r²SCAN predicts that Ti2NbPd (#123) has a ρ_calc of 7.47 g/cm^3, an energy relative to the most stable decomposition products of 16 meV per atom, an E_coh per atom of 5.30 eV atom⁻¹ and a DOS(EF) of 0.78 per eV per atom.
r²SCAN predicts that Sr3Ta2O8 (#15) has a ρ_calc of 6.29 g/cm^3, an energy relative to the most stable decomposition products of 68 meV per atom and an E_coh per atom of 6.63 eV atom⁻¹.
optB86b-vdW gives Pb3S2Cl2 (#12) a ρ_calc of 5.67 g/cm^3 and an energy relative to the most stable decomposition products of 91 meV per atom.
r²SCAN+rVV10 gives defect chalcopyrite HgIn2Se4 a ρ_calc of 6.20 g/cm^3, an energy relative to the most stable decomposition products of -22 meV per atom and an E_coh per atom of 2.98 eV atom⁻¹. As measured, it has a density of 6.3 g/cm³ (defect chalcopyrite).
r²SCAN+rVV10 gives LiGaO2 (Pna21) a ρ_calc of 4.25 g/cm^3, an energy relative to the most stable decomposition products of -75 meV per atom and an E_coh per atom of 4.84 eV atom⁻¹. In experiments on LiGaO2 (Pna21), the density is 4.19 g/cm³ (orthorhombic, class 2mm).
r²SCAN predicts that MnPt7 (P4/mmm) has a ρ_calc of 19.50 g/cm^3, an energy relative to the most stable decomposition products of 17 meV per atom, an E_coh per atom of 5.61 eV atom⁻¹ and a DOS(EF) of 1.24 per eV per atom.
r²SCAN predicts that Na2ZnPtO4 (#10) has a ρ_calc of 7.03 g/cm^3, an energy relative to the most stable decomposition products of 19 meV per atom and an E_coh per atom of 3.98 eV atom⁻¹.
r²SCAN+rVV10 gives ThNF (R-3m) a ρ_calc of 9.43 g/cm^3, an energy relative to the most stable decomposition products of -117 meV per atom and an E_coh per atom of 7.19 eV atom⁻¹.
r²SCAN+rVV10 predicts that BaBS3 (P1) has a ρ_calc of 3.24 g/cm^3, an energy relative to the most stable decomposition products of 53 meV per atom and an E_coh per atom of 4.82 eV atom⁻¹.
r²SCAN+U gives mullite-type Bi2Fe4O9 a ρ_calc of 6.35 g/cm^3 and an energy relative to the most stable decomposition products of 0 meV per atom. As measured, Bi2Fe4O9 (Pbam) has a density of 6.51 g/cm³ (orthorhombic, ceramic).
r²SCAN+rVV10 gives CsAgGeF6 (#149) a ρ_calc of 4.05 g/cm^3, an energy relative to the most stable decomposition products of 46 meV per atom and an E_coh per atom of 4.01 eV atom⁻¹.
r²SCAN predicts that Mg2HgN2 (#139) has a ρ_calc of 7.12 g/cm^3, an energy relative to the most stable decomposition products of 245 meV per atom and an E_coh per atom of 3.06 eV atom⁻¹.
r²SCAN gives gamma-TiAl (P4/mmm) a ρ_calc of 3.86 g/cm^3, an energy relative to the most stable decomposition products of -21 meV per atom, an E_coh per atom of 4.58 eV atom⁻¹ and a DOS(EF) of 0.75 per eV per atom. As measured, TiAl (L1_0, P4/mmm) has a density of 3.89 g/cm³ and a cohesive energy of 4.51 eV per atom.
r²SCAN+U gives inverse spinel MgGa2O4 (#74) a ρ_calc of 5.35 g/cm^3 and an energy relative to the most stable decomposition products of 6 meV per atom. As measured, MgGa2O4 (spinel, Fd-3m) has a density of 5.298 g/cm³ (X-ray density).
r²SCAN predicts that ZnTeO4 (#60) has a ρ_calc of 6.25 g/cm^3, an energy relative to the most stable decomposition products of 35 meV per atom and an E_coh per atom of 3.73 eV atom⁻¹.
r²SCAN predicts that Y2Mg3Zn3 (#160) has a ρ_calc of 4.49 g/cm^3, an energy relative to the most stable decomposition products of 16 meV per atom, an E_coh per atom of 2.51 eV atom⁻¹ and a DOS(EF) of 0.35 per eV per atom.
r²SCAN predicts that W2B (I4/mcm) has a ρ_calc of 17.09 g/cm^3, an energy relative to the most stable decomposition products of -13 meV per atom, an E_coh per atom of 7.64 eV atom⁻¹ and a DOS(EF) of 0.54 per eV per atom. Measurements on it find a density of 17.09 g/cm³.
r²SCAN predicts that Li6Mg3Ga (#11) has a ρ_calc of 1.64 g/cm^3, an energy relative to the most stable decomposition products of 26 meV per atom, an E_coh per atom of 1.85 eV atom⁻¹ and a DOS(EF) of 0.33 per eV per atom.
r²SCAN+rVV10 predicts that Cu2TeS (#115) has a ρ_calc of 5.85 g/cm^3, an energy relative to the most stable decomposition products of 4 meV per atom, an E_coh per atom of 3.64 eV atom⁻¹ and a DOS(EF) of 0.55 per eV per atom.
r²SCAN predicts that SrAuGa (#44) has a ρ_calc of 8.23 g/cm^3, an energy relative to the most stable decomposition products of -19 meV per atom, an E_coh per atom of 3.40 eV atom⁻¹ and a DOS(EF) of 0.50 per eV per atom.
r²SCAN+rVV10 gives LiFeP (#129) a ρ_calc of 3.76 g/cm^3, an energy relative to the most stable decomposition products of -13 meV per atom, an E_coh per atom of 3.95 eV atom⁻¹ and a DOS(EF) of 0.11 per eV per atom.
r²SCAN predicts that Rh2Au (#164) has a ρ_calc of 14.86 g/cm^3, an energy relative to the most stable decomposition products of 134 meV per atom, an E_coh per atom of 4.63 eV atom⁻¹ and a DOS(EF) of 1.15 per eV per atom.
r²SCAN+rVV10 gives Ta2Be3Zn (#194) a ρ_calc of 10.37 g/cm^3, an energy relative to the most stable decomposition products of 20 meV per atom, an E_coh per atom of 5.21 eV atom⁻¹ and a DOS(EF) of 0.49 per eV per atom.
r²SCAN gives Ba3Sc4O9 (R-3m) a ρ_calc of 5.30 g/cm^3, an energy relative to the most stable decomposition products of -14 meV per atom and an E_coh per atom of 6.51 eV atom⁻¹.
r²SCAN gives Li3MgGa2 (#194) a ρ_calc of 2.96 g/cm^3, an energy relative to the most stable decomposition products of 48 meV per atom, an E_coh per atom of 2.27 eV atom⁻¹ and a DOS(EF) of 0.33 per eV per atom.
r²SCAN predicts that CdBeSe2 (#122) has a ρ_calc of 5.23 g/cm^3, an energy relative to the most stable decomposition products of 28 meV per atom and an E_coh per atom of 3.31 eV atom⁻¹.
r²SCAN gives Sc2FeC2 (#12) a ρ_calc of 4.21 g/cm^3, an energy relative to the most stable decomposition products of 34 meV per atom, an E_coh per atom of 6.04 eV atom⁻¹ and a DOS(EF) of 0.35 per eV per atom.
r²SCAN predicts that Zr2CoNi (#225) has a ρ_calc of 7.57 g/cm^3, an energy relative to the most stable decomposition products of 86 meV per atom, an E_coh per atom of 5.47 eV atom⁻¹ and a DOS(EF) of 0.78 per eV per atom.
r²SCAN predicts that ScHfZr4Ge4 (P4/m) has a ρ_calc of 7.52 g/cm^3, an energy relative to the most stable decomposition products of 18 meV per atom, an E_coh per atom of 5.73 eV atom⁻¹ and a DOS(EF) of 0.64 per eV per atom.
r²SCAN gives Ti3SiO (#63) a ρ_calc of 4.81 g/cm^3, an energy relative to the most stable decomposition products of -15 meV per atom, an E_coh per atom of 5.90 eV atom⁻¹ and a DOS(EF) of 0.38 per eV per atom.
r²SCAN+rVV10 predicts that CdSn2Bi2 (#139) has a ρ_calc of 7.39 g/cm^3, an energy relative to the most stable decomposition products of 267 meV per atom, an E_coh per atom of 2.40 eV atom⁻¹ and a DOS(EF) of 0.34 per eV per atom.
r²SCAN+rVV10 gives Au2InGa2 (#194) a ρ_calc of 10.85 g/cm^3, an energy relative to the most stable decomposition products of -14 meV per atom, an E_coh per atom of 3.52 eV atom⁻¹ and a DOS(EF) of 0.31 per eV per atom.